First-principles data

compound & case & functional & remark & ground-state spin multiplicity \\
\hline
gaseous Cr(C2H4)(CO)4⁺ & cation of: tetracarbonyl(ethylene)chromium & ωB97M-V//ωB97X-D3(BJ) & a ground state's spin is unsure & 4 \\